With GFN1-xTB (tight binding), we obtain for ordered Ga0.5Al0.5As0.75Sb0.25 (Cmm2, orthorhombic) (+3% uniaxial strain along [010], other dimensions held) an E_strain of 6.389 meV per atom and a stress along the uniaxial loading direction (positive for tension) of 2.791 GPa.
With DFT (PBEsol), we obtain for Si-III (-3% biaxial strain in the (001) plane, other dimensions held) an E_strain of 23.66 meV per atom and a mean in-plane stress (negative in compression) of -7.611 GPa.
With PET-OMAD-S (machine-learned potential), we obtain for Y3Ru2Au (P4/mmm) (+1.5% uniaxial strain along [100]) an E_strain of 1.713 meV per atom and a stress along the uniaxial loading direction (positive for tension) of 1.811 GPa.
With rev-vdW-DF2, we obtain for ZnHfN2 (P3m1) (+4.5% uniaxial strain along [0001], other dimensions held) an E_strain of 25.93 meV per atom and a stress along the uniaxial loading direction (positive for tension) of 14.95 GPa.
With PET-OMat-S (machine-learned potential), we obtain for zinc-blende GaN (F-43m) (+3% biaxial strain in the (110) plane, other dimensions held) an E_strain of 25.57 meV per atom and a mean in-plane stress (negative in compression) of 10.85 GPa.
Calculations on zinc-blende ZnSe (F-43m, cubic) (+1.8% shear strain between [110] and [001]) with PET-OMat-S (machine-learned potential) yield an E_strain of 0.934 meV per atom and a shear stress of 0.693 GPa.
Calculations on Nb2ZnC (P6_3/mmc, hexagonal) (-1% biaxial strain in the (10-10) plane) with PET-OMat-S (machine-learned potential) yield an E_strain of 2.295 meV per atom and a mean in-plane stress (negative in compression) of -2.551 GPa.
With hybrid DFT (HSE06), we obtain for Mn2NiPt9 (P-3m1, trigonal) (+0.8% biaxial strain in the (0001) plane) (remark: doubtful) an E_strain of 2.134 meV per atom and a mean in-plane stress (negative in compression) of 2.852 GPa.
With DFT (PBEsol), we obtain for CsKCd2SPo2 (Cm, monoclinic) (+2.4% biaxial strain in the (001) plane) an E_strain of 3.677 meV per atom and a mean in-plane stress (negative in compression) of 0.659 GPa.
Calculations on Co4AlIn2Ge (Pmmm, orthorhombic) (+3% biaxial strain in the (001) plane) with CHGNet 0.3.0 (machine-learned potential) yield an E_strain of 14.11 meV per atom and a mean in-plane stress (negative in compression) of 5.163 GPa.
With MACE-MPA-0+D3(BJ) (machine-learned potential), we obtain for 2-MnP4 (-2% biaxial strain in the (010) plane) an E_strain of 13.82 meV per atom and a mean in-plane stress (negative in compression) of -8.083 GPa.
Calculations on In4As3Sb (R3m) (-1.5% biaxial strain in the (0001) plane, other dimensions held) with N12 yield an E_strain of 5.389 meV per atom and a mean in-plane stress (negative in compression) of -1.943 GPa.